Compound  Symmetry  System  Functional  Remark  Result  measured
Cs2Li4ReO6  P-3m1  on the lattice of Cs2Li4UO6  GGA-PBEsol  -  total magnetic moment per atom 0.08 μB/atom  -
InScZnO4  R3m  +2% biaxial strain in the (0001) plane, other dimensions held  GGA-PBEsol  -  calculated direct band gap 1.705 eV  -
ZrSiGe2  Pmm2  -  HSE  -  calculated band gap 0.00 eV  -
Rb2AsGeH  P21/m  on the lattice of Rb2AsSnH  GW (G₀W₀@r2SCAN)  -  calculated direct band gap 0.760 eV  -
Al2Ga2SSe5  Cm  -  rev-vdW-DF2  -  theoretical density 4.619 g/cm3; mean NN distance 2.419 Å; unit-cell edge length a 19.68 Å; b-axis lattice constant 3.677 Å; c-axis lattice parameter 6.525 Å; conventional unit cell angle β 109.1 degrees  -
C6H5ClN2  P-1  -  r2SCAN+D3(BJ)  -  calculated direct band gap 2.631 eV  -
CdZnGeO4  P2/m  -  r²SCAN  -  calculated direct band gap 1.508 eV  -
Hg3Zn3S4Se2  P3m1  +0.75% axial strain in the [11-20] direction  Stillinger-Weber (force field)  -  atomic volume 23.4 Å^3/atom  -
hafnium germanide (HfGe2)  Cmcm  -  vdW-DF3-opt2  -  ΔH_f -0.52 eV per atom  -
PX-phase PbTiO3  -  -  TPSS  doubtful: it includes the strain energy of another functional's geometry  ΔH_f -2.35 eV per atom  PbTiO3 (P4mm): formation enthalpy = -1195 kJ/mol (298 K)
calcium magnesium gold nitride (Ca2MgAuN)  P4/mmm  -  r²SCAN  -  atomic volume 19.8 Å^3/atom  -
Sc5SeP4  R-3m  -  PET-MAD-S 1.6 (machine-learned potential)  -  ΔH_f -1.76 eV per atom  -
magnesium cadmium zinc oxide (Mg2Cd3ZnO6)  P2/m  -1.5% [010] uniaxial strain, lateral dimensions fixed  r²SCAN  doubtful: the cell may not be fully relaxed  shortest O–neighbor distance in the first coordination shell 1.914 Å; maximum distance from O to its first-shell neighbors 2.533 Å  -
strontium ruthenium iron oxide (SrRuFeO6)  P-31m  -  GGA-PBEsol  not the ground state  atomic volume 12.9 Å^3/atom  -
potassium palladium selenide (K2PdSe2)  Immm  -  r²SCAN  -  ΔH_f -1.06 eV per atom  -
MnGa2Al6  P-62m  +2% uniaxial strain along [0001], other dimensions held  r2SCAN+rVV10  -  E_strain 2.715 meV per atom; applied uniaxial stress (σ > 0 for tension) 2.624 GPa  -
Ca2Mo2NO5  P4/mmm  -  HSE  -  calculated band gap 0.00 eV  -
lead tin telluride (PbSnTe2)  P4/mmm  -0.75% (001) biaxial strain  MS-PBEl  -  calculated band gap 0.00 eV  -
ordered YAs0.5P0.5  P4/mmm  -  r²SCAN  -  atomic volume 23.8 Å^3/atom  -
scandium gallium aluminum nitride (Sc3Ga2Al2N7)  R3m  -  GGA-PBEsol  -  ΔH_f -1.27 eV per atom  -
barium zirconium hafnium oxide (BaZrHf2O7)  C2  at the lattice parameters of BaZrTi2O7  AM05  -  electron effective mass 0.51 m0  -
Ge2Sn7C  Imm2  -  GGA-PBEsol  -  atomic volume 28.1 Å^3/atom  -
lanthanum palladium antimonide (La2PdSb2)  P63/mmc  1.5 GPa  r²SCAN  -  unit-cell edge length a 4.610 Å; c-axis lattice parameter 15.68 Å; theoretical density 7.227 g/cm3; mean NN distance 3.019 Å; d_avg (Sb site to first-shell neighbours) 3.059 Å  -
Cd2NF  I41/amd  -  r2SCAN+D3(BJ)  -  atomic volume 14.4 Å^3/atom  -
cerium iridium palladium silicide (Ce2Ir3PdSi4)  P-4m2  5 GPa  GGA-PBEsol  -  relative volume change -2.663 %  -
BaSr2Mg3O6  C2  -  EV93  -  electron effective mass 0.44 m0  -
Pd2NiSn4 intermetallic  C2/m  -  GGA-PBEsol  -  calculated band gap 0.00 eV  -
Li8Sn intermetallic  I4/mmm  -  PET-OMat-S (machine-learned potential)  -  G_H 7.90 GPa; VRH Young's modulus 20.85 GPa; elastic constant C11 43.68 GPa; elastic constant C12 0.92 GPa; elastic constant C13 9.88 GPa; elastic constant C33 45.07 GPa  -
RuCo4NiGa2 intermetallic  R-3m  -  GGA-PBEsol  -  average DOS within approximately ±0.2 eV of the Fermi level 0.833 states/eV per atom; spin polarization near E_F -44.07 %; largest on-site spin moment 1.309 Bohr magnetons  -
Pt7Pd2 intermetallic  P-31m  -  r²SCAN  -  theoretical density 19.13 g/cm3; mean NN distance 2.773 Å; unit-cell edge length a 4.815 Å; c-axis lattice parameter 6.824 Å; mean bond length between the Pt site and its 12 nearest neighbours 2.783 Å  -
Al4CO4  Cmc21  +0.5% axial strain in the [100] direction  HSE06+BSE  -  reflectance at 589 nm 9.904 %; refractive index at 589 nm 1.919  unstrained Al4CO4 (orthorhombic): refractive index = 1.985 (at 589 nm, least principal value)
TaW2Al5 intermetallic  P4/mmm  -  GGA-PBEsol  -  average DOS within approximately ±0.2 eV of the Fermi level 0.676 states/eV per atom  -